Calculated properties

formula	space group	case	functional	coherences' conductivity κ<sub>C</sub> as a percentage of total lattice thermal conductivity
Na2Mg(SeO4)2·2H2O	P-1	at 300 K	DFT-r2SCAN	22